r2SCAN+D3(BJ) predicts that CdNSY (R-3m) has a lowest q = 0 optical phonon frequency ν$_{opt}$ (minus sign if imaginary) of 47.46 cm-1.